Calculations on the (10-11) surface of AlB2-type YB2 (P6/mmm) (6.8 Å film) with HSE12 yield a density of states within about 0.2 eV of the Fermi level of 0.268 states/eV per atom.